DFT results

Q: What does HSE06+D3(BJ) give for trigonal SnTaSSe$_{3}$ (P3m1) (+1.5% shear strain between [11-20] and [1-100])?
A: The density of states within about 0.2 eV of the Fermi level is 0.280 states/eV per atom, the energy relative to the unstrained cell is 0.756 meV/atom and the shear stress is 0.769 GPa.

Q: What does PBEsol give for trigonal ZnBaSbH (P3m1) (remark: doubtful)?
A: The static dielectric constant is 17.3.

Task: estimate the r2SCAN+D3(BJ) result for hexagonal LuLaO$_{3}$ (P$\bar{6}$m2).
Answer: hole mass (harmonic mean over directions) 1.809 m_e

Q: What does HSE06 give for trigonal Ga$_{2}$Al$_{2}$SrBaO$_{8}$ (P$\bar{3}$)?
A: The calculated band gap is 5.40 eV.

Q: What does HSE06 give for BaCaPF (P4/nmm)?
A: The volume is 26.0 Å³ per atom.

Q: What does HSE06 give for AlB4N5 (Imm2) (-1% biaxial strain in the (001) plane)?
A: The calculated band gap is 4.60 eV.

Q: What does HSE06 give for TaNbCo6 (Fm-3m) (+3% biaxial strain in the (110) plane)?
A: The density of states within about 0.2 eV of the Fermi level is 0.382 states/eV per atom, the energy relative to the unstrained cell is 34.54 meV/atom and the mean in-plane stress, positive in tension is 15.24 GPa.

Task: estimate the HSE06 result for Ca4N2ClI (R-3m) (-1.2% biaxial strain in the (11-20) plane).
Answer: calculated band gap 3.29 eV

Task: estimate the PET-OMat-S (machine-learned potential) result for YV2Ge2 (I4/mmm).
Answer: bulk modulus 118 GPa

Task: estimate the r²SCAN result for orthorhombic AuW$_{5}$ (Cmmm).
Answer: density of states within about 0.2 eV of the Fermi level 0.502 states/eV per atom

Task: estimate the PBEsol result for tetragonal GaCdIr$_{2}$ (P4/mmm).
Answer: lowest optical phonon at the zone centre (negative if imaginary) 90.55 cm⁻¹

Q: What does r²SCAN give for monoclinic CdLiRbO$_{2}$ (C2/m)?
A: The mean electron effective mass is 0.37 electron masses.